Within r2SCAN+rVV10 with HSE06 band edges, the TaSe2/1L MoTe2 contact (remark: this method failed a lab check: a barrier's change between two contacts, against spectra) is found to have a Schottky barrier to the conduction band of 1.35 eV and a Schottky barrier to the valence band of 0.0255 eV.
orthorhombic V3B4(001) on top of cubic BaSnO3(110), fit 3 was studied in r2SCAN+rVV10 with HSE06 band edges (remark: this method failed a lab check: a barrier's change between two metals on one substrate), where its Schottky barrier to the conduction band equals -0.753 eV and its Schottky barrier to the valence band equals 3.34 eV.
hexagonal La(0001) on top of fluorite CaF2(111), fit 2 was studied in r2SCAN+rVV10 with HSE06 band edges (remark: this method failed a lab check: a barrier's change between two metals on one substrate), where its Schottky barrier to the conduction band equals 1.92 eV and its Schottky barrier to the valence band equals 7.58 eV.
Within r2SCAN with HSE06 band edges, Si(111) covered by Er (remark: 4f levels left out) is found to have a Schottky barrier to the conduction band of 0.0963 eV and a Schottky barrier to the valence band of 1.02 eV. In experiments on Er on Si, the Schottky barrier for electrons is 0.39 eV (n-type Si, contact is silicide formed by reaction of the metal) and the Schottky barrier for holes is 0.68 eV (p-type Si, not corrected for image force, I-V).
fcc Au(111) on top of cubic RbBr(100) was studied in r2SCAN+rVV10 with HSE06 band edges (remark: this method failed a lab check: a barrier's change between two metals on one substrate), where its Schottky barrier to the conduction band equals 2.99 eV and its Schottky barrier to the valence band equals 2.37 eV.
Within r2SCAN+rVV10 with HSE06 band edges, the NbSe2/1L ZrSe3 contact (remark: this method failed a lab check: a barrier's change between two contacts, against spectra) is found to have a Schottky barrier to the conduction band of 0.996 eV and a Schottky barrier to the valence band of 0.228 eV.
monoclinic Ta2Te3(20-1) on top of cubic ZnS(100) was studied in r2SCAN+rVV10 with HSE06 band edges (remark: this method failed a lab check: a barrier's change between two metals on one substrate), where its Schottky barrier to the conduction band equals 2.50 eV and its Schottky barrier to the valence band equals 0.899 eV.
antifluorite Ir2P(111) on top of trigonal La2O3(0001) was studied in r2SCAN+rVV10 with HSE06 band edges (remark: this method failed a lab check: a barrier's change between two metals on one substrate), where its Schottky barrier to the conduction band equals 2.02 eV and its Schottky barrier to the valence band equals 3.25 eV.
Within r2SCAN+rVV10 with HSE06 band edges, orthorhombic CrB(111) on top of orthorhombic AlGaN2(010) [wurtzite (10-10)] (remark: this method failed a lab check: a barrier's change between two metals on one substrate) is found to have a Schottky barrier to the conduction band of 1.81 eV and a Schottky barrier to the valence band of 2.58 eV.
Within r2SCAN+rVV10 with HSE06 band edges, Fm-3m Ir2P(110) on Pmc21 AlGaN2(100) [wurtzite (11-20)] (remark: this method failed a lab check: a barrier's change between two metals on one substrate) is found to have a Schottky barrier to the conduction band of 2.13 eV and a Schottky barrier to the valence band of 2.26 eV.
Within r2SCAN+rVV10 with HSE06 band edges, P42/mnm V8N(100) on F-43m GaSb(100), fit 2 (remark: this method failed a lab check: a barrier's change between two metals on one substrate) is found to have a Schottky barrier to the conduction band of 0.340 eV and a Schottky barrier to the valence band of 0.275 eV.
Within r2SCAN with HSE06 band edges, ZnTe(110) covered by V (remark: this method failed a lab check: a barrier's change between two contacts on one III–V crystal; this method failed a lab check: a barrier's change between two nitrides or other such compounds on Si or Ge) is found to have a Schottky barrier to the conduction band of 0.795 eV and a Schottky barrier to the valence band of 1.16 eV.